Calculated properties

## silicon, Pd at a substitutional site next to interstitial H (Pd_Si–H_i), charge +1, Cs symmetry, local vibrational mode: the highest of 2, mainly a stretch of Pd-H
PBEsol at r2SCAN's lattice results
harmonic wavenumber (64-site cell, one k-point): 1486 cm-1

## β-Si3N4(0001) with 6.0 NH2 and 6.0 NH per nm², band of the antisymmetric Si-N stretch of NH bonded to two Si (mixed with the bend of NH bonded to two Si; one mode per cell) at the reacting site after the step N-H* + Hf(NMe2)4 → N-Hf(NMe2)3* + HNMe2, 1.5 nm² cell
r2SCAN+rVV10 results
remark: such values missed their lab check in r2SCAN+rVV10; the product may have lower forms
harmonic wavenumber: 929 cm-1

## 4H-silicon carbide [P63mc], Al incorporated on the Si sublattice next to interstitial C (Al_Si–C_i), 4H polytype, charge -1, Cs symmetry, local vibrational mode: the highest of 2, mainly a stretch of C-C
DFT (r2SCAN) results
harmonic wavenumber: 1573 cm-1
harmonic wavenumber (¹³C in place of ¹²C at the defect's C): 1543 cm-1
harmonic wavenumber (¹³C in place of ¹²C at a C 1.35 Å from the defect's C): 1543 cm-1

## AlN(10-10) with all Al on-top sites singly occupied by NH2 and all N on-top sites by H, band of the antisymmetric Al-N stretch of NH bonded to three Al (mixed with the skeletal bend at NH bonded to three Al; one mode per cell) at the reacting site after the step N-H* + Hf(NEtMe)4 → N-Hf(NEtMe)3* + HNEtMe, cell covering 0.9 square nanometres
r2SCAN+rVV10 results
remark: noisy force constants; the product may have lower forms
harmonic wavenumber: 684 cm-1

## zinc-blende InP [F-43m], C on P's site next to interstitial H, charge 0, C3v symmetry, local vibrational mode: the 4th highest of 4
DFT (r2SCAN) results
harmonic wavenumber: 410 cm-1
harmonic wavenumber (D in place of the defect's H): 398 cm-1
harmonic wavenumber (¹³C in place of ¹²C at the defect's C): 398 cm-1

## α-quartz SiO2(0001) with 9.7 geminal silanols per nm², band of the bend of OH bonded to Si (mixed with the antisymmetric Si-O stretch of OH bonded to Si; motion of the slab's own bonds; the lower in wavenumber of 2 such; 5 modes per cell), 1.4 nm² cell
DFT-PBEsol results
remark: such values missed their lab check in r2SCAN+rVV10
harmonic wavenumber (intensity-weighted mean): 1001 cm-1

## Ge(100)-(2×1) surface made up of H–Ge–Ge–OH dimers with all OH groups on one side of the row, band of the rock of CH3 bonded to Si (the highest in wavenumber of 3 such; 3 modes per cell) at the reacting site after the step O-H* + SiMe3(NMe2) → O-SiMe3* + HNMe2, cell covering 1.3 square nanometres
rev-vdW-DF2 results
remark: the product may have lower forms
harmonic wavenumber (intensity-weighted mean): 836 cm-1

## gallium nitride, S incorporated on the N sublattice next to interstitial H (S_N–H_i), charge 0, Cs symmetry, local vibrational mode: the highest of 3, mainly a stretch of Ga-H
RPBE at r2SCAN's lattice results
harmonic wavenumber: 1810 cm-1

## HZO [Pc], interstitial H next to interstitial O (H_i–O_i), polar orthorhombic phase, Hf and Zr in alternate (001) planes, charge -3, C1 symmetry, local vibrational mode: the highest of 4
RPBE at r2SCAN's lattice results
harmonic wavenumber (96-site cell, one k-point): 1657 cm-1

## clean Si0.75Ge0.25(001)-2×1, band of the symmetric Si-H stretch of SiH2 bonded to Si (one mode per cell) at the reacting site after the step Si2H6(g) → Si2H5* + H* (at the two atoms of one dimer (bare Si and bare Si)), cell covering 2.4 square nanometres
DFT-PBEsol results
remark: the product may have lower forms
harmonic wavenumber: 2079 cm-1

## monoclinic hafnium oxide [P21/c], Ba incorporated on the Hf sublattice next to N incorporated on the O sublattice (BaHf–NO), charge +2, at a 3-fold site of O, C1 symmetry, local vibrational mode: the highest of 2, mainly a stretch of O-N
DFT (r2SCAN) results
remark: its lab check passed, but had no case like this
harmonic wavenumber: 1122 cm-1
harmonic wavenumber (¹⁵N in place of ¹⁴N at the defect's N): 1099 cm-1
harmonic wavenumber (¹⁸O in place of ¹⁶O at an O 1.34 Å from the defect's N): 1104 cm-1

## gaseous SrI2⁺, doublet, rearranged, cation of: strontium diiodide
ωB97X-D3(BJ) results
harmonic wavenumber (mode 1 of 3 in ascending order): 114 cm-1
harmonic wavenumber (mode 2 of 3 in ascending order): 151 cm-1
harmonic wavenumber (mode 3 of 3 in ascending order): 212 cm-1

## bixbyite In2O3 [Ia-3], C on O's site next to Ge on In's site, charge +3, C1 symmetry, local vibrational mode: the 4th highest of 4
DFT (r2SCAN) results
remark: its lab check passed, but had no case like this
harmonic wavenumber: 670 cm-1
harmonic wavenumber (¹³C in place of ¹²C at the defect's C): 657 cm-1

## α-Al2O3 [R-3c], vacancy of O next to interstitial H, charge +1, C2 symmetry, local vibrational mode: the highest of 3
RPBE at r2SCAN's lattice results
remark: the H fills the vacancy
harmonic wavenumber: 1284 cm-1

## gaseous InHF, name: fluorohydridoindium
ωB97X-D3(BJ) results
harmonic wavenumber (mode 1 of 3 in ascending order): 417 cm-1
harmonic wavenumber (mode 2 of 3 in ascending order): 561 cm-1
harmonic wavenumber (mode 3 of 3 in ascending order): 1596 cm-1

## hydroxylated wurtzite ZnO(0001), with 5.6 bridging OH per nm², band of the bend of OH bonded to three Zn (the higher in wavenumber of 2 such; 2 modes per cell) at the reacting site before the step O-H* + SiMe3(NMe2) → O-SiMe3* + HNMe2, 1.1 nm² cell
DFT-PBEsol results
remark: such values missed their lab check in r2SCAN+rVV10; the slab has an unscreened polarization field
harmonic wavenumber (intensity-weighted mean): 577 cm-1

## monoclinic zirconia [P21/c], Ga incorporated on the Zr sublattice next to N incorporated on the O sublattice (GaZr–NO), charge +2, at a 3-fold site of O, C1 symmetry, local vibrational mode: the only one
RPBE at r2SCAN's lattice results
remark: its lab check passed, but had no case like this
harmonic wavenumber: 962 cm-1

## gaseous AsOF2, name: difluorooxoarsenic
ωB97X-D3(BJ) results
harmonic wavenumber (mode 1 of 6 in ascending order): 188 cm-1
harmonic wavenumber (mode 2 of 6 in ascending order): 254 cm-1
harmonic wavenumber (mode 3 of 6 in ascending order): 277 cm-1
harmonic wavenumber (mode 4 of 6 in ascending order): 707 cm-1
harmonic wavenumber (mode 5 of 6 in ascending order): 710 cm-1
harmonic wavenumber (mode 6 of 6 in ascending order): 784 cm-1

## beta-gallium oxide [C2/m], Be incorporated on the Ga sublattice next to interstitial H (Be_Ga–H_i), charge 0, at a 4-fold site of Ga, Cs symmetry, local vibrational mode: the 3rd highest of 3
DFT (r2SCAN) results
remark: its lab check passed, but had no case like this; may lie within the host's longitudinal optical band
harmonic wavenumber: 857 cm-1

## gaseous TiOCl2, name: dichlorooxotitanium
ωB97X-D3(BJ) results
harmonic wavenumber (mode 1 of 6 in ascending order): 58 cm-1
harmonic wavenumber (mode 2 of 6 in ascending order): 117 cm-1
harmonic wavenumber (mode 3 of 6 in ascending order): 224 cm-1
harmonic wavenumber (mode 4 of 6 in ascending order): 402 cm-1
harmonic wavenumber (mode 5 of 6 in ascending order): 535 cm-1
harmonic wavenumber (mode 6 of 6 in ascending order): 1140 cm-1